First-principles data

We ran BEEF-vdW on rescaled rev-vdW-DF2 geometries on subsurface N interstitial in Mo(110) (1.8 N atoms/nm², most stable site up to 2.15 Å deep) (remark: the same calculation in rev-vdW-DF2 missed its lab check on pure metals) and found that its reaction energy ΔE for NH3(g) → absorbed N + 3/2 H2(g) (ΔE < 0 exothermic) is 0.98 eV and its relative energy vs. surface N is 1.83 eV. When P on Al's site in alpha-Al2O3 in R-3c (net spin 0 μB at charge -2 and 1 μB at charge -3) is calculated with r²SCAN (remark: one charge is never the lowest (negative U); such barriers missed their lab check, and real ones can be far lower), the classical barrier to electron trapping by the defect in charge state -2, from configuration-coordinate curves is 0.29 eV. When a Ru atom (bonded to 4 O) of intact adsorbed RuO4 on bare W(110) (coverage 0.88 per nm²) is calculated with r2SCAN+rVV10 (remark: partly dissociated, with a bond stretched by over 18%; at best metastable, as a reacted form is lower), the d_min(Ru–O) is 1.64 Å, the d_max(Ru–O) is 2.10 Å and the vertical position with respect to the top non-H surface atom prior to adsorption is 2.7 Å. When H_i near the interfaces of HfO2 with a SiO2 interlayer on Si(110) (1.7 Å into the amorphous SiO2 from interface 4, the lower (110) face of Si against SiO2, bonded to 1 O at charge +1, bonded to 2 Hf at charge -1) is calculated with TASK (remark: one site in one model; its depth differs with its charge; the same calculation in HSE06 missed its lab check), the E_t − E_v (+1/-1), Si is 0.54 eV.